Calculated properties

Cd4Zn2SeS3Te2 in Cm / HSE (remark: doubtful: it includes the strain energy of another functional's geometry) / mixing energy relative to Cd2ZnS2Te and Cd2ZnSe2Te in the P3m1 structure 8.642 meV/atom
Cd4Zn2Se3STe2 in Cm / GGA-PBEsol / mixing energy relative to Cd2ZnS2Te and Cd2ZnSe2Te in the P3m1 structure 7.984 meV/atom